Calculated properties

At the r²SCAN+rVV10 level, C4H9FeN2O2S (space group C2/m) shows an avg. Bader vol. (N) of 13.1 Å3, an avg. Bader vol. (H) of 6.4 Å3, an avg. Bader vol. (Fe) of 11.3 Å3, an avg. Bader vol. (C) of 8.7 Å3, an avg. Bader vol. (O) of 16.4 Å3 and an avg. Bader vol. (S) of 25.2 Å3.
According to r2SCAN, MnAgZn6 (space group P4/mmm) has an avg. Bader vol. (Mn) of 12.9 Å3, an avg. Bader vol. (Ag) of 17.6 Å3 and an avg. Bader vol. (Zn) of 14.1 Å3.
At the r²SCAN+rVV10 level, ABBF (space group R3, no. 146) shows an avg. Bader vol. (N) of 14.4 Å3, an avg. Bader vol. (H) of 2.6 Å3, an avg. Bader vol. (Be) of 1.3 Å3, an avg. Bader vol. (B) of 1.7 Å3, an avg. Bader vol. (O) of 15.0 Å3 and an avg. Bader vol. (F) of 16.2 Å3.
At the r²SCAN+rVV10 level, C13H14F2N6O2 (space group P-1, no. 2) shows an avg. Bader vol. (C) of 8.9 Å3, an avg. Bader vol. (H) of 5.1 Å3, an avg. Bader vol. (O) of 17.2 Å3, an avg. Bader vol. (N) of 13.9 Å3 and an avg. Bader vol. (F) of 15.6 Å3.
According to r2SCAN, Pd14AgAl (space group Amm2, no. 38) has an avg. Bader vol. (Pd) of 15.5 Å3, an avg. Bader vol. (Ag) of 15.2 Å3 and an avg. Bader vol. (Al) of 7.4 Å3.
According to r2SCAN, La2RhPtP2 (space group P-6m2, no. 187) has an avg. Bader vol. (La) of 20.6 Å3, an avg. Bader vol. (Rh) of 20.8 Å3, an avg. Bader vol. (Pt) of 23.3 Å3 and an avg. Bader vol. (P) of 20.2 Å3.
At the r2SCAN level, TlPd2S3 (space group R-3m) shows an avg. Bader vol. (Tl) of 29.2 Å3, an avg. Bader vol. (Pd) of 16.0 Å3 and an avg. Bader vol. (S) of 23.6 Å3.
According to r²SCAN+rVV10, FrTl2NbS4 (space group I-42m, no. 121) has an avg. Bader vol. (Fr) of 37.7 Å3, an avg. Bader vol. (Tl) of 32.0 Å3, an avg. Bader vol. (Nb) of 14.6 Å3 and an avg. Bader vol. (S) of 33.6 Å3.
At the r2SCAN level, CsRb3Cd2Ge2 (space group Pm, no. 6) shows an avg. Bader vol. (Cs) of 42.0 Å3, an avg. Bader vol. (Rb) of 33.1 Å3, an avg. Bader vol. (Cd) of 36.9 Å3 and an avg. Bader vol. (Ge) of 46.4 Å3.
According to r2SCAN, Ag3ZnGa12 (space group P4/mmm, no. 123) has an avg. Bader vol. (Ag) of 18.7 Å3, an avg. Bader vol. (Zn) of 15.4 Å3 and an avg. Bader vol. (Ga) of 17.3 Å3.
According to r²SCAN+U+rVV10, Tl6Fe3Br14 (space group P1, no. 1) has an avg. Bader vol. (Tl) of 31.4 Å3, an avg. Bader vol. (Fe) of 12.3 Å3 and an avg. Bader vol. (Br) of 37.2 Å3.
At the r2SCAN level, BiIrS2 (space group R-3m, no. 166) shows an avg. Bader vol. (Bi) of 32.6 Å3, an avg. Bader vol. (Ir) of 15.7 Å3 and an avg. Bader vol. (S) of 20.2 Å3.
At the r2SCAN level, Hf6C2ON3 (space group C2/m, no. 12) shows an avg. Bader vol. (Hf) of 11.3 Å3, an avg. Bader vol. (C) of 13.4 Å3, an avg. Bader vol. (O) of 11.7 Å3 and an avg. Bader vol. (N) of 12.4 Å3.
At the r²SCAN+rVV10 level, Cs2NaRhI6 (space group Fm-3m, no. 225) shows an avg. Bader vol. (Cs) of 39.9 Å3, an avg. Bader vol. (Na) of 9.7 Å3, an avg. Bader vol. (Rh) of 16.3 Å3 and an avg. Bader vol. (I) of 46.8 Å3.
According to r²SCAN+rVV10, Ba5AuP2O (space group Cmc21, no. 36) has an avg. Bader vol. (Ba) of 28.2 Å3, an avg. Bader vol. (Au) of 39.6 Å3, an avg. Bader vol. (P) of 39.3 Å3 and an avg. Bader vol. (O) of 16.5 Å3.
At the r2SCAN level, FeRuSi2 (space group Pmma, no. 51) shows an avg. Bader vol. (Fe) of 10.9 Å3, an avg. Bader vol. (Ru) of 15.0 Å3 and an avg. Bader vol. (Si) of 9.7 Å3.
At the r2SCAN level, TiMnAs2 (space group P-3m1) shows an avg. Bader vol. (Ti) of 10.4 Å3, an avg. Bader vol. (Mn) of 11.5 Å3 and an avg. Bader vol. (As) of 23.9 Å3.
According to r2SCAN, BaCaZn10 (space group Pmmm, no. 47) has an avg. Bader vol. (Ba) of 25.6 Å3, an avg. Bader vol. (Ca) of 14.4 Å3 and an avg. Bader vol. (Zn) of 18.0 Å3.
At the r²SCAN+rVV10 level, InAlP2Se8 (space group P222, no. 16) shows an avg. Bader vol. (In) of 21.8 Å3, an avg. Bader vol. (Al) of 6.1 Å3, an avg. Bader vol. (P) of 14.9 Å3 and an avg. Bader vol. (Se) of 37.3 Å3.
According to r2SCAN, PaSiO4F (space group C2/m) has an avg. Bader vol. (Pa) of 14.8 Å3, an avg. Bader vol. (Si) of 2.9 Å3, an avg. Bader vol. (O) of 15.8 Å3 and an avg. Bader vol. (F) of 14.5 Å3.
At the r2SCAN level, CuInHfS4 (space group Imma, no. 74) shows an avg. Bader vol. (Cu) of 14.6 Å3, an avg. Bader vol. (In) of 14.8 Å3, an avg. Bader vol. (Hf) of 12.3 Å3 and an avg. Bader vol. (S) of 25.6 Å3.
At the r2SCAN level, NaBa4F10 (space group C2/m) shows an avg. Bader vol. (Na) of 8.3 Å3, an avg. Bader vol. (Ba) of 24.3 Å3 and an avg. Bader vol. (F) of 16.6 Å3.
At the r2SCAN level, Ce4Mg7Ge6 (space group C2/m) shows an avg. Bader vol. (Ce) of 23.9 Å3, an avg. Bader vol. (Mg) of 7.5 Å3 and an avg. Bader vol. (Ge) of 41.2 Å3.
According to r2SCAN, Sr2Ir3AuSb4 (space group P-4m2, no. 115) has an avg. Bader vol. (Sr) of 18.8 Å3, an avg. Bader vol. (Ir) of 25.7 Å3, an avg. Bader vol. (Au) of 24.1 Å3 and an avg. Bader vol. (Sb) of 22.7 Å3.
At the r2SCAN level, Sr2AuIn8 (space group P4/mmm, no. 123) shows an avg. Bader vol. (Sr) of 19.1 Å3, an avg. Bader vol. (Au) of 26.5 Å3 and an avg. Bader vol. (In) of 28.7 Å3.
According to r2SCAN, YRhZn11 (space group C2/m, no. 12) has an avg. Bader vol. (Y) of 15.9 Å3, an avg. Bader vol. (Rh) of 18.4 Å3 and an avg. Bader vol. (Zn) of 14.8 Å3.
According to r²SCAN+U, clinopyroxene cobalt metagermanate has an avg. Bader vol. (Co) of 9.2 Å3, an avg. Bader vol. (Ge) of 7.8 Å3 and an avg. Bader vol. (O) of 12.8 Å3.
At the r2SCAN level, Ca2Zn2Ge (space group C2/m, no. 12) shows an avg. Bader vol. (Ca) of 15.2 Å3, an avg. Bader vol. (Zn) of 25.5 Å3 and an avg. Bader vol. (Ge) of 32.8 Å3.
According to r2SCAN, YFe11Si (space group C2/m, no. 12) has an avg. Bader vol. (Y) of 14.2 Å3, an avg. Bader vol. (Fe) of 12.9 Å3 and an avg. Bader vol. (Si) of 14.8 Å3.
At the r2SCAN level, La2Cu3Au (space group Fmmm) shows an avg. Bader vol. (La) of 22.5 Å3, an avg. Bader vol. (Cu) of 19.3 Å3 and an avg. Bader vol. (Au) of 27.3 Å3.
According to r2SCAN, ZrCuZn (space group P63/mmc, no. 194) has an avg. Bader vol. (Zr) of 15.0 Å3, an avg. Bader vol. (Cu) of 16.3 Å3 and an avg. Bader vol. (Zn) of 16.1 Å3.
According to r²SCAN+rVV10, C15H11ClN2O3 (space group P-1, no. 2) has an avg. Bader vol. (C) of 9.3 Å3, an avg. Bader vol. (H) of 6.5 Å3, an avg. Bader vol. (O) of 15.4 Å3, an avg. Bader vol. (N) of 22.3 Å3 and an avg. Bader vol. (Cl) of 30.0 Å3.